Q: What does DFT (r2SCAN) give for trigonal CsLiSO in P3m1?
A: The mean atomic volume is 25.7 Å3/atom.